DFT results

rhombohedral LiY3Te4 (0001) surface (space group R-3m, no. 166) by r²SCAN+rVV10 => surface energy 0.35 J/m²
monoclinic Na3HgF7 (11-1) surface (space group Cm, no. 8) by r²SCAN (remark: may be polar) => surface energy 0.31 J/m²
Nd4Rh2Hg5 (space group P2/m), (100) surface by r²SCAN => surface energy 0.74 J/m²
hexagonal TiNiGa (11-21) surface (space group P-62m, no. 189) by r²SCAN => surface energy 1.89 J/m²
tetragonal NdMg4Ga2 (110) surface (space group P4_2/mnm, no. 136) by r²SCAN => surface energy 0.93 J/m²
monoclinic Hf3CuSi3 (312) surface (space group C2/m, no. 12) by r²SCAN => surface energy 2.04 J/m²
trigonal AgSn2Se3 (01-12) surface (space group P-3m1, no. 164) by r²SCAN+rVV10 => surface energy 0.40 J/m²
tetragonal ordered Ga0.2Al0.8Sb (120) surface (space group I-4, no. 82) by r²SCAN+rVV10 => surface energy 0.75 J/m²
Sr5Rh14B10 (space group Fmmm), (113) surface by r²SCAN => surface energy 1.72 J/m²
rhombohedral Sc2Ni3Be (02-21) surface (space group R-3m, no. 166), nonmagnetic calculation by r²SCAN => surface energy 1.98 J/m²
trigonal PbAs2O6 (0001) surface (space group P-31m, no. 162) by r²SCAN => surface energy 0.46 J/m²
tetragonal Fe3AlSi2 (103) surface (space group P4/mmm, no. 123), nonmagnetic calculation by r²SCAN => surface energy 2.45 J/m²
orthorhombic diarsenic pentaselenide (111) surface (space group Fdd2, no. 43) by r²SCAN+rVV10 (remark: may be polar) => surface energy 0.32 J/m²
monoclinic ordered MgSiSb1.5P0.5 (001) surface (space group C2, no. 5) by r²SCAN (remark: may be polar) => surface energy 0.76 J/m²
SrNiAl4 (space group Cmcm), (130) surface, no spin by r²SCAN (remark: perhaps lowered by a distortion) => surface energy 1.04 J/m²
Bi3AsTe3S3 (space group Cm), (310) surface by r²SCAN+rVV10 (remark: perhaps lowered by a distortion) => surface energy 0.33 J/m²